Calculated properties

crystal	space group	system	method	remark	nuclear quadrupole coupling constant of ¹¹B [MHz]	quadrupole asymmetry parameter	local spin population from Voronoi analysis [electrons]	s-projected spin magnetization within the atom's PAW sphere [electrons]	spin-up minus spin-down p occupation in the atom's PAW sphere [electrons]
h-BN	P63/mmc	C on N's site next to a vacancy of B, at the measured lattice, charge -1, spin 1/2, about C1 symmetry, nucleus: B with 2 N at 1.40 to 1.45 Å and 1 C at 1.56 Å, 1.56 Å from the atom with the most spin	DFT-HSE06	a lower, rearranged state exists	3.99	0.19	0.070	-0.002	0.023